{"compound": "trirutile ZnTa2O6", "method": "MACE-MPA-0 (machine-learned potential)", "remark": "without LO-TO splitting", "highest Γ-point phonon frequency [1/cm]": 854}
{"compound": "Ga2 Se1 Te1", "space_group": "P3m1", "method": "BEEF-vdW", "remark": "without LO-TO splitting", "highest Γ-point phonon frequency [1/cm]": 275}
{"compound": "Sn2SBr2", "space_group": "R-3m", "method": "rev-vdW-DF2", "remark": "without LO-TO splitting", "highest Γ-point phonon frequency [1/cm]": 206}
{"compound": "In2 S1 Se1", "space_group": "P2/m", "method": "r²SCAN", "remark": "doubtful: it relaxed to a cell whose proportions differ from the given one's by over 8%; without LO-TO splitting", "highest Γ-point phonon frequency [1/cm]": 315}